Calculated properties

compound	symmetry	system	method	remark	ΔE_rxn per atom removed (overall reaction) [eV]
ZrF4 (amorphous)	-	reaction Zr* + 4 F* + 3 HNMe2(g) → Zr vacancy + ZrF(NMe2)3(g) + 3 HF(g) at a top Zr atom (originally bonded to 6 F), 1.39 nm² cell	ωB97M-V//r²SCAN+rVV10	r2SCAN+rVV10 missed its lab check on which materials etch; one site of one small amorphous model	6.55
α-AlF3 (11-20) surface	-	reaction Al* + 3 F* + 2 pyridine(g) → Al vacancy + AlF3(py)2(g) (py = pyridine) at a top Al atom (originally bonded to 5 F), 1.39 nm² cell	RPBE//r²SCAN+rVV10	not checked against measurements	0.30
LaCl3 (bulk)	P63/m	etch reaction LaCl3(s) + 3 H2O(g) → La(OH)3(g) + 3 HCl(g)	r²SCAN+rVV10	-	5.54
fluorinated α-Al2O3(0001) with 10.2 F/nm²	-	reaction Al* + 3 F* + SiCl4(g) → Al vacancy + AlF2Cl(g) + SiFCl3(g) at a top Al atom (originally bonded to 3 F and 3 O), in a rebuilt form of the surface, 1.37 nm² cell	ωB97M-V//r²SCAN+rVV10	r2SCAN+rVV10 missed its lab check on which materials etch; the surface has many rebuilt forms, and lower ones may exist	4.34
5-fold site on the GaF3(01-12) surface	-	reaction Ga* + 3 F* + 3 H(Me2amd)(g) → Ga vacancy + Ga(Me2amd)3(g) + 3 HF(g) (Me2amd = N,N'-dimethylacetamidinate) at a top Ga atom (originally bonded to 5 F), 2.01 nm² cell	RPBE//r²SCAN+rVV10	r2SCAN+rVV10 missed its lab check on which materials etch	3.10
ScF3(100) at its sixfold site	-	reaction Sc* + 3 F* + 3 SiBr4(g) → Sc vacancy + ScBr3(g) + 3 SiFBr3(g) at a top Sc atom (originally bonded to 6 F), 1.62 nm² cell	r²SCAN+rVV10	this method missed its lab check on which materials etch; includes a rearrangement of the surface; the vacancy's form may be peculiar to r2SCAN+rVV10	3.21
InF3 (bulk)	R-3c	etch reaction InF3(s) + 2 CH3CN(g) → InF3(CH3CN)2(g)	ωB97M-V//r²SCAN+rVV10	only r2SCAN+rVV10 has a lab check's verdict	1.73
SnF4 surface with (001) orientation	-	reaction Sn* + 4 F* + en(g) → Sn vacancy + SnF4(en)(g) (en = ethylenediamine) at a top Sn atom (originally bonded to 6 F), 1.65 nm² cell	RPBE//r²SCAN+rVV10	not checked against measurements	-0.10
MgF2 surface with (110) orientation	-	reaction Mg* + 2 F* + 2 CH3SH(g) → Mg vacancy + Mg(SCH3)2(g) + 2 HF(g) at a top Mg atom (originally bonded to 5 F), 1.58 nm² cell	ωB97M-V//r²SCAN+rVV10	r2SCAN+rVV10 missed its lab check on which materials etch	7.37
fluorinated monoclinic ZrO2(-111), with 18.0 F per nm²	-	reaction Zr* + 4 F* + 2 Si(CH3)3(OCH3)(g) → Zr vacancy + ZrF2(OCH3)2(g) + 2 SiF(CH3)3(g) at a top Zr atom (originally bonded to 6 F; already out on the surface, 6.4 Å from its lattice site), in a rebuilt form of the surface, 1.33 nm² cell	rev-vdW-DF2//r²SCAN+rVV10	r2SCAN+rVV10 missed its lab check on which materials etch; the surface has many rebuilt forms, and lower ones may exist; the surface is metastable, as it has a lower form	1.77
HfF4 surface with (-111) orientation	-	reaction Hf* + 4 F* + 3 Al(CH3)3(g) → Hf vacancy + HfF(CH3)3(g) + 3 AlF(CH3)2(g) at a top Hf atom (originally bonded to 6 F), 1.78 nm² cell	HSE06-D3(BJ)//r²SCAN+rVV10	r2SCAN+rVV10 missed its lab check on which materials etch	3.53